Computed values

r2SCAN gives Pt2Bi3Sb in P21 a mean atomic volume of 25.1 Å3/atom.
r2SCAN gives Ru$_{16}$AlSi$_{15}$ in #225 a mean atomic volume of 12.4 Å3/atom.